First-principles data

| formula | symmetry | functional | heat of formation [eV per atom] |
|---|---|---|---|
| In2PdLa2 | C2/m | PET-OMat-S (machine-learned potential) | -0.62 |